First-principles data

ordered Hf$_{0.5}$Zr$_{0.5}$O$_2$ (space group Pc, monoclinic), Ga–W complex (Ga$_{\mathrm{Hf}}$–W$_{\mathrm{Hf}}$), polar orthorhombic phase, Hf and Zr in alternate (001) planes, charge +1, atom: O with 1 Ga at 2.07 Å, 1 W at 2.18 Å and 2 Zr at 2.18 to 2.39 Å, 2.1 Å from the defect by HSE06 ΔSCF on r2SCAN geometries (remark: such values missed their lab check) -> O 1s XPS chemical shift vs. the equivalent site in the defect-free crystal 0.06 eV, O 1s BE shift referenced to the mean over O sites in the pristine host 0.29 eV
amorphous multicomponent oxide with In, Ga and Zn cations in a mole ratio of 1:2:1, O atom (neighbours Ga at 1.95 Å (which has 4 O), Ga at 1.95 Å (4 O), In at 2.25 Å (5 O), Zn at 2.32 Å (4 O); 1.58 Å from the defect) at an O vacancy (charge +2; the missing O was bonded to 1 In, 1 Ga and 1 Zn; nearest metals Ga at 1.9 Å, Zn at 2.1 Å, In at 3.0 Å, In at 3.1 Å and In at 3.4 Å) by r2SCAN ΔSCF (remark: not checked against measurements; a learned potential made the glass; the structure isn't a minimum in HSE06; includes a lasting rearrangement of the glass; without the cell's charged background, about 0.2 eV higher per unit of positive charge) -> oxygen 1s core-level binding energy minus its mean value in the film without defects 1.02 eV
bilayer of a-HfO$_2$ on top of a-InGaZnO$_4$, O atom (bonded to 1 H at 0.97 Å, 2 Zn at 1.96 to 2.05 Å and 1 Ga at 2.09 Å; bonded to the added H; 1.1 Å into the amorphous InGaZnO4 from the interface) at interstitial H (charge +1; 1.0 Å into the amorphous InGaZnO4 from the interface) in a stack by r2SCAN ΔSCF on HSE06 geometries (remark: atoms' shifts narrowly missed their lab check; one small model of the interface) -> E$_B$ − ⟨E$_B$⟩ for O 1s (average taken inside the amorphous InGaZnO$_4$ without the defect) 1.92 eV
amorphous multicomponent oxide with In, Ga and Zn cations in a mole ratio of 1:1:2, O atom (neighbours In at 2.04 Å (which has 5 O), In at 2.12 Å (6 O), In at 2.23 Å (6 O), Zn at 2.25 Å (5 O); 3.05 Å from the defect) at an O vacancy (charge +2; the missing O was bonded to 2 In, 1 Ga and 1 Zn; nearest metals In at 2.3 Å, Zn at 2.5 Å, Ga at 2.8 Å, In at 2.8 Å and Ga at 3.0 Å) by r2SCAN ΔSCF (remark: not checked against measurements; a learned potential made the glass; without the cell's charged background, about 0.2 eV higher per unit of positive charge) -> oxygen 1s core-level binding energy minus its mean value in the film without defects -0.24 eV
orthorhombic Hf$_{0.5}$Zr$_{0.5}$O$_2$ sandwiched between two TiN(111) electrodes, O atom (bonded to 2 Zr at 1.99 to 2.15 Å and 1 Ti at 2.09 Å; 3.0 Å from the defect's centre; 1.9 Å into the orthorhombic Hf0.5Zr0.5O2 from the electrode's outer plane that the polarization points towards) at interstitial H (1.8 Å into the orthorhombic Hf0.5Zr0.5O2 from the electrode's outer plane that the polarization points towards) in a stack by LAK ΔSCF on r2SCAN geometries (remark: atoms' shifts narrowly missed their lab check; one small model of the interface; the stack's own moments are left out) -> O 1s core-level shift relative to the same atom in the defect-free structure -0.58 eV
amorphous indium gallium oxide with an atomic In:Ga ratio of 1:2, O atom (neighbours Ga at 2.09 Å (which has 5 O), In at 2.15 Å (5 O), In at 2.18 Å (6 O), In at 2.23 Å (6 O); 2.95 Å from the defect) at interstitial H (charge -1; as H on metal; nearest metals In at 1.9 Å, In at 2.0 Å, Ga at 3.2 Å, Ga at 3.2 Å and In at 3.5 Å) by r2SCAN ΔSCF (remark: not checked against measurements; a learned potential made the glass; usually not the lowest form at this charge; includes a lasting rearrangement of the glass; without the cell's charged background, about 0.2 eV higher per unit of positive charge) -> oxygen 1s core-level binding energy minus its mean value in the film without defects 0.03 eV
α-aluminium oxide, La–La complex (La$_{\mathrm{Al}}$–La$_{\mathrm{Al}}$), charge 0, atom: O with 2 Al at 1.79 to 1.92 Å and 2 La at 2.14 to 2.39 Å, 2.1 Å from the defect by PBEsol ΔSCF on r2SCAN geometries (remark: such values missed their lab check) -> O 1s core-level binding energy shift from the defect-free crystal -1.10 eV
beta-gallia, Li–vacancy complex (Li$_{\mathrm{Ga}}$–V$_{\mathrm{O}}$), charge 0, on the O site with 3 Ga at 1.84 to 1.94 Å and the Ga site with 4 O at 1.84 to 1.87 Å, atom: O with 2 Ga at 1.78 to 1.85 Å and 1 Li at 1.79 Å, 1.8 Å from the defect by HSE06 ΔSCF on r2SCAN geometries (remark: such values missed their lab check) -> O 1s XPS chemical shift vs. the equivalent site in the defect-free crystal -1.33 eV, O 1s BE shift referenced to the mean over O sites in the pristine host -1.20 eV
amorphous multicomponent oxide with In, Ga and Zn cations in a mole ratio of 1:3:6, O atom (neighbours Ga at 1.82 Å (which has 4 O), Ga at 1.90 Å (3 O), Zn at 1.97 Å (4 O); 2.62 Å from the defect) at an O vacancy holding one H (charge +1; as H on metal; the missing O was bonded to 1 Ga and 2 Zn; nearest metals Zn at 1.8 Å, Ga at 1.8 Å, Ga at 2.8 Å, Zn at 2.9 Å and Zn at 3.4 Å) by r2SCAN ΔSCF (remark: not checked against measurements; a learned potential made the glass; without the cell's charged background, about 0.2 eV higher per unit of positive charge) -> oxygen 1s core-level binding energy minus its mean value in the film without defects -0.07 eV
amorphous Al2O3 on amorphous In3GaZn2O8, O atom (bonded to 2 Zn at 1.92 to 2.20 Å and 2 In at 2.19 Å; 2.5 Å from the defect's centre; 3.2 Å into the amorphous In3GaZn2O8 from the interface) at an O vacancy (charge +2; 5.2 Å into the amorphous In3GaZn2O8 from the interface) in a stack by r2SCAN ΔSCF on HSE06 geometries (remark: atoms' shifts narrowly missed their lab check; one small model of the interface; includes a wider rearrangement of the stack) -> E$_B$ − ⟨E$_B$⟩ for O 1s (average taken inside the amorphous In$_3$GaZn$_2$O$_8$ without the defect) 0.50 eV
amorphous multicomponent oxide with In, Ga and Zn cations in a mole ratio of 5:1:6, O atom (neighbours Ga at 1.82 Å (which has 4 O), In at 2.07 Å (5 O), In at 2.13 Å (5 O); 3.49 Å from the defect) at an O vacancy holding one H (charge +1; as H on metal; the missing O was bonded to 2 In and 2 Zn; nearest metals Zn at 1.7 Å, In at 2.0 Å, In at 2.6 Å, Zn at 2.8 Å and Zn at 3.0 Å) by HSE06 ΔSCF on r2SCAN geometries (remark: not checked against measurements; a learned potential made the glass; without the cell's charged background, about 0.2 eV higher per unit of positive charge) -> oxygen 1s core-level binding energy minus its mean value in the film without defects 0.34 eV
hydroxylated (0001) slab of hexagonal La$_2$O$_3$ (OH coverage: 10.0 nm⁻²), surface O atom (bonded to 2 La, and to Ti of the adsorbate; level with the adsorbate-free surface's top heavy atom; one of 2 alike) beside the adsorbed product of the step O-H* + O-Ti(NMe2)3* → (O)2Ti(NMe2)2* + HNMe2 (earlier: Ti(NMe2)4 binds at O-H and loses NMe2 as HNMe2), adsorbed at an areal density of 0.83/nm² by PBEsol ΔSCF on r2SCAN+rVV10 geometries (remark: its lab check passed, but had no case like this; one of several forms of this termination; the surface is metastable, as it has a lower form; the substrate's O line converged slowly; the product may have lower forms; a little less sure, as it converged slowly) -> ΔBE(O 1s) vs. the substrate peak 0.93 eV
pristine Cu(111), O atom (in ClO2W; bonded to W, and to Cu of the surface; one of 2 alike) of reacted WO2Cl2 (split into ClO2W (on Cu) and Cl (on Cu)), adsorbed at an areal density of 1.14/nm² by RPBE ΔSCF on r2SCAN+rVV10 geometries (remark: not checked against measurements; other products may be lower) -> BE(O 1s) + Φ(adsorbate-free surface) − BE(O 1s, O bonded to W in WO$_2$Cl$_2$ gas) -3.13 eV
bare a-HfO$_2$ surface, O atom (in CH3O; bonded to C, and to Hf of the surface) of reacted MeOH (split into CH3O (on Hf) and H (on O)), adsorbed at an areal density of 0.84/nm² by r2SCAN ΔSCF on r2SCAN+rVV10 geometries (remark: not checked against measurements; one small patch, and a learned potential made the glass; other products may be lower) -> O 1s core-level shift relative to O bonded to H and C in gas-phase methanol -3.08 eV, initial-state part of the O 1s shift (relative to O bonded to H and C in gaseous MeOH) -0.19 eV, final-state (screening) part of the O 1s shift (relative to O bonded to H and C in gaseous MeOH) -2.89 eV
HfSiO4 (space group I41/amd), Al on Si's site next to Si on Hf's site, charge -1, atom: O with 1 Al at 1.74 Å and 2 Hf at 2.03 to 2.20 Å, 1.7 Å from the defect by HSE06 ΔSCF on r2SCAN geometries (remark: such values missed their lab check) -> O 1s core-level binding energy shift from the defect-free crystal -1.27 eV
silanol-terminated SiO$_2$ (α-cristobalite, (101) face) with 4.9 single ≡Si–OH sites per nm², O atom (in C3H9O4Si; bonded to H and O; donating an H bond to O) of the adsorbed product of the step O-SiHMe(OEt)* + O3 → O-SiMe(OEt)(OOOH)* (earlier: SiHMe(OEt)2 binds at O-H and loses OEt as EtOH), adsorbed at an areal density of 0.61/nm² by r2SCAN ΔSCF on r2SCAN+rVV10 geometries (remark: not checked against measurements; the product may have lower forms; less sure, as electrons probably drifted into a level that the hole pulls down) -> O 1s binding energy minus that of O bonded to O in gaseous O$_3$ -2.06 eV, final-state contribution ΔE$_{final}$ to the O 1s BE shift from O bonded to a neighboring O in gaseous O$_3$ -1.16 eV
amorphous indium zinc oxide with an atomic In:Zn ratio of 5:1, O atom (neighbours Zn at 2.03 Å (which has 4 O), In at 2.12 Å (5 O), In at 2.20 Å (6 O), In at 2.38 Å (5 O); 3.1 Å from the defect) at an O vacancy holding one H (charge +1; as H on metal; the missing O was bonded to 3 In; nearest metals In at 1.9 Å, In at 2.0 Å, In at 2.1 Å, In at 3.6 Å and In at 3.7 Å) by r2SCAN ΔSCF (remark: not checked against measurements; a learned potential made the glass; without the cell's charged background, about 0.2 eV higher per unit of positive charge) -> oxygen 1s core-level binding energy minus its mean value in the film without defects 0.19 eV
amorphous Ga-Zn oxide (Ga:Zn = 5:1), O atom (neighbours Ga at 1.82 Å (which has 4 O), Ga at 1.95 Å (4 O), Zn at 1.99 Å (4 O)), defect-free, quenched sample 6 by LAK ΔSCF on r2SCAN geometries (remark: not checked against measurements; a learned potential made the glass) -> oxygen 1s core-level binding energy minus its mean value in the film without defects -0.12 eV
amorphous multicomponent oxide with In, Ga and Zn cations in a mole ratio of 2:3:1, O atom (neighbours Ga at 1.82 Å (which has 4 O), In at 2.05 Å (5 O), In at 2.15 Å (6 O); 1.91 Å from the defect) at an O vacancy (charge +2; the missing O was bonded to 2 In, 1 Ga and 1 Zn; nearest metals In at 2.3 Å, In at 2.6 Å, Zn at 2.7 Å, Ga at 2.7 Å and In at 3.4 Å) by LAK ΔSCF on r2SCAN geometries (remark: not checked against measurements; a learned potential made the glass; without the cell's charged background, about 0.2 eV higher per unit of positive charge) -> oxygen 1s core-level binding energy minus its mean value in the film without defects 0.79 eV
amorphous indium zinc oxide with an atomic In:Zn ratio of 1:3, O atom (neighbours In at 2.11 Å (which has 5 O), In at 2.12 Å (6 O), In at 2.13 Å (3 O); 2.67 Å from the defect) at an O vacancy holding one H (charge -1; as H on metal; the missing O was bonded to 2 In and 2 Zn; nearest metals Zn at 2.1 Å, In at 2.2 Å, In at 2.3 Å, Zn at 2.8 Å and Zn at 3.0 Å) by HSE06 ΔSCF on r2SCAN geometries (remark: not checked against measurements; a learned potential made the glass; it may ionize in a larger cell; metals trap two of the electrons, and in HSE06 such forms are almost never as stable as charge +1; without the cell's charged background, about 0.2 eV higher per unit of positive charge) -> oxygen 1s core-level binding energy minus its mean value in the film without defects -0.28 eV
amorphous multicomponent oxide with In, Ga and Zn cations in a mole ratio of 2:1:3, O atom (of a hydroxyl; neighbours Zn at 2.01 Å (which has 5 O), Zn at 2.01 Å (4 O), Zn at 2.02 Å (4 O); H at 0.971 Å; 0.97 Å from the defect) at interstitial H (charge +1; as a hydroxyl; nearest metals Zn at 2.2 Å, Zn at 2.4 Å, Zn at 2.4 Å, Zn at 2.5 Å and Zn at 3.2 Å) by r2SCAN ΔSCF (remark: a learned potential made the glass; includes a lasting rearrangement of the glass; without the cell's charged background, about 0.2 eV higher per unit of positive charge) -> oxygen 1s core-level binding energy minus its mean value in the film without defects 1.41 eV
amorphous multicomponent oxide with In, Ga and Zn cations in a mole ratio of 2:1:2, O atom (of a hydroxyl; neighbours Ga at 1.92 Å (which has 4 O), In at 2.15 Å (6 O); H at 0.989 Å; 0.99 Å from the defect) at an O vacancy holding two H (charge +2; as one H on metal and a hydroxyl; the missing O was bonded to 1 In, 1 Ga and 1 Zn; nearest metals Ga at 1.7 Å, In at 2.3 Å, Zn at 2.4 Å, In at 3.3 Å and Zn at 3.4 Å) by r2SCAN ΔSCF (remark: a learned potential made the glass; without the cell's charged background, about 0.2 eV higher per unit of positive charge) -> oxygen 1s core-level binding energy minus its mean value in the film without defects 1.67 eV
Al$_{0.25}$Ga$_{0.75}$N(0001)–Al$_2$O$_3$ interface structure, O atom (bonded to 3 Al at 1.74 to 1.79 Å; 2.9 Å from the defect's centre; 1.2 Å into the amorphous Al2O3 from the interface at the N face (000-1) of Al0.25Ga0.75N) at an N dangling bond (backed by three Al) with S in place of the N (charge 0; 0.7 Å into the Al0.25Ga0.75N from the interface at the N face (000-1) of Al0.25Ga0.75N) in a stack by r2SCAN ΔSCF on HSE06 geometries (remark: atoms' shifts narrowly missed their lab check; one small model of the interface; the glass has partly ordered) -> O 1s core-level shift relative to the same atom in the defect-free structure -0.19 eV
amorphous InGaZnO$_4$ with a low mass density of 4.75 g cm⁻³, O atom (neighbours Ga at 2.01 Å (which has 4 O), Zn at 2.05 Å (4 O), Zn at 2.06 Å (4 O), In at 2.23 Å (6 O); 2.28 Å from the defect) at an O vacancy (charge +2; the missing O was bonded to 2 Ga and 2 Zn; nearest metals Ga at 1.7 Å, Zn at 2.1 Å, Ga at 2.5 Å, Zn at 2.7 Å and Ga at 3.1 Å) by HSE06 ΔSCF on r2SCAN geometries (remark: not checked against measurements; a learned potential made the glass; includes a lasting rearrangement of the glass; without the cell's charged background, about 0.2 eV higher per unit of positive charge) -> oxygen 1s core-level binding energy minus its mean value in the film without defects 0.50 eV
4H-SiC with a nitrided SiO$_2$ dielectric on its polar faces, O atom (bonded to 2 Si at 1.59 to 1.60 Å with an angle of 138°; 4.8 Å from the defect's centre; 5.1 Å into the amorphous SiO2 from the interface at the Si face (0001) of 4H-SiC) at an O vacancy (charge 0; 2.3 Å into the amorphous SiO2 from the interface at the C face (000-1) of 4H-SiC) in a stack by r2SCAN ΔSCF on HSE06 geometries (remark: atoms' shifts narrowly missed their lab check; one small model of the interface) -> O 1s core-level shift relative to the same atom in the defect-free structure -0.01 eV
fluorinated anatase TiO$_2$(101) surface holding 5.2 bridging and 5.2 terminal F per nm², O atom (bonded to C, and to Ti of the surface) of intact adsorbed acetylacetone (enol), adsorbed at an areal density of 0.86/nm² by r2SCAN ΔSCF on r2SCAN+rVV10 geometries (remark: not checked against measurements; a bond of the surface opens) -> O 1s binding energy minus that of O bonded to C in gaseous acetylacetone 1.36 eV, initial-state part of the O 1s shift (relative to O bonded to C in gaseous Hacac) 2.99 eV, O 1s CLS, final-state (screening) term, relative to O bonded to C in gaseous Hacac -1.63 eV
amorphous multicomponent oxide with In, Ga and Zn cations in a mole ratio of 3:2:1, O atom (neighbours Ga at 1.89 Å (which has 4 O), In at 2.06 Å (5 O), In at 2.16 Å (6 O)), defect-free quenched configuration #8 by HSE06 ΔSCF on r2SCAN geometries (remark: not checked against measurements; a learned potential made the glass) -> oxygen 1s core-level binding energy minus its mean value in the film without defects 0.25 eV
amorphous SiO2 between Mo(110) electrodes with 1.8 more O per nm², O atom (bonded to 1 B at 1.39 Å, 1 Si at 1.64 Å and 1 Mo at 2.38 Å; bonded to the added B; 2.3 Å into the amorphous SiO2 from the electrode's outer plane) at interstitial B (1.7 Å into the amorphous SiO2 from the electrode's outer plane) in a stack by r2SCAN ΔSCF (remark: atoms' shifts narrowly missed their lab check; one small model of the interface; the stack has a lower, rebuilt form; includes a wider rearrangement of the stack) -> O 1s core-level shift relative to the same atom in the defect-free structure 2.02 eV
Si(110), with one H on each top Si atom, O atom (bonded to Ru, and to Si of the surface; one of 2 alike) of intact adsorbed RuO4, coverage 0.80 per nm² by PBEsol ΔSCF on r2SCAN+rVV10 geometries (remark: not checked against measurements; at best metastable, as a reacted form is lower; a bond of the surface opens; less sure, as electrons probably drifted into a level that the hole pulls down) -> ΔBE(O 1s) vs. O bonded to Ru in RuO$_4$(g) -3.51 eV
clean, dimerized Si$_{0.5}$Ge$_{0.5}$(100) with p(2x2) dimer buckling, O atom (bonded to C, and to Si of the surface) of intact adsorbed CO2, adsorbed at an areal density of 0.82/nm² by PBEsol ΔSCF on r2SCAN+rVV10 geometries (remark: not checked against measurements; one random arrangement of the alloy) -> ΔBE(O 1s) vs. O bonded to C in CO$_2$(g) -4.83 eV
amorphous gallium zinc oxide with an atomic Ga:Zn ratio of 1:2, O atom (neighbours Ga at 1.88 Å (which has 4 O), Ga at 1.88 Å (4 O), Zn at 2.04 Å (3 O); 3.13 Å from the defect) at an O vacancy with one H 2.4 Å away (charge -1; as H on metal; the missing O was bonded to 1 Ga and 3 Zn; the metals nearest to the vacant site are Zn at 1.6 Å, Ga at 1.8 Å, Zn at 2.0 Å, Zn at 2.5 Å and Zn at 3.5 Å) by HSE06 ΔSCF on r2SCAN geometries (remark: not checked against measurements; a learned potential made the glass; metals trap two of the electrons, and in HSE06 such forms are almost never as stable as charge +1; without the cell's charged background, about 0.2 eV higher per unit of positive charge) -> oxygen 1s core-level binding energy minus its mean value in the film without defects -0.29 eV
bilayer of a-HfO$_2$ on top of a-In$_2$O$_3$, O atom (bonded to 4 In at 2.16 to 2.27 Å; 2.8 Å from the defect's centre; 4.8 Å into the amorphous In2O3 from the interface) at an O vacancy with added 2 F (charge 0; 5.5 Å into the amorphous In2O3 from the interface) in a stack by HSE06 ΔSCF (remark: atoms' shifts narrowly missed their lab check; one small model of the interface; includes a wider rearrangement of the stack) -> O 1s core-level shift relative to the same atom in the defect-free structure 0.23 eV